Calculated properties

crystal	symmetry	functional	result	lab value
Ti2O3(SO4)	P2/c	r2SCAN+rVV10	density 3.66 g/cc; decomposition energy (negative if stable) 16 meV/atom; atomisation energy per atom 5.87 eV atom⁻¹	-
Zr2Si	P-62m	DFT-r2SCAN	density 5.88 g/cc; atomisation energy per atom 6.12 eV atom⁻¹; DOS(EF) 0.557 per eV per atom	Zr2Si (Al2Cu type, I4/mcm): density 6.04 g/cm³
La4AsO2	C2/m	r2SCAN+rVV10	density 6.14 g/cc; decomposition energy (negative if stable) 56 meV/atom; atomisation energy per atom 5.93 eV atom⁻¹; DOS(EF) 0.36 per eV per atom	-
Ga5Ti3Ba	C2/m	DFT-r2SCAN	density 5.81 g/cc; decomposition energy (negative if stable) 53 meV/atom; atomisation energy per atom 3.86 eV atom⁻¹; DOS(EF) 0.52 per eV per atom	-
In3FeCaO4	R-3m	DFT-r2SCAN	density 5.38 g/cc; decomposition energy (negative if stable) 163 meV/atom; atomisation energy per atom 4.41 eV atom⁻¹	-
Zn4TiO5	Pm	r2SCAN+U	density 5.44 g/cc; decomposition energy (negative if stable) 56 meV/atom; DOS(EF) 0.09 per eV per atom	-
ScCrTaO7	C2	r2SCAN+rVV10	density 4.76 g/cc; atomisation energy per atom 6.32 eV atom⁻¹	-
ScCaO2	R-3m	DFT-r2SCAN	density 4.01 g/cc; decomposition energy (negative if stable) 90 meV/atom; atomisation energy per atom 6.09 eV atom⁻¹; DOS(EF) 0.32 per eV per atom	-
Mg2Ag2O3	I4_1/amd	r2SCAN+rVV10	density 5.31 g/cc; atomisation energy per atom 4.17 eV atom⁻¹	-
Ba3ZrO5	C2/m	DFT-r2SCAN	density 5.98 g/cc; atomisation energy per atom 6.12 eV atom⁻¹	-
CuO2	Pnnm	r2SCAN+U	density 5.36 g/cc; decomposition energy (negative if stable) 154 meV/atom	-
Co3WB2	R-3m	DFT-r2SCAN	density 11.33 g/cc; decomposition energy (negative if stable) 107 meV/atom; atomisation energy per atom 5.93 eV atom⁻¹; DOS(EF) 0.44 per eV per atom	-
ZnV5(PO4)4	C2/m	r2SCAN+U	density 4.35 g/cc; decomposition energy (negative if stable) 46 meV/atom	-
La2Te2O12S2	P2_1/c	r2SCAN+rVV10	density 5.03 g/cc; decomposition energy (negative if stable) 22 meV/atom; atomisation energy per atom 5.14 eV atom⁻¹	-
HfTiN2	R-3m	DFT-r2SCAN	density 9.95 g/cc; decomposition energy (negative if stable) 41 meV/atom; atomisation energy per atom 7.05 eV atom⁻¹; DOS(EF) 0.39 per eV per atom	-
WNbZrN5	P2_1	DFT-r2SCAN	density 6.87 g/cc; atomisation energy per atom 6.57 eV atom⁻¹	-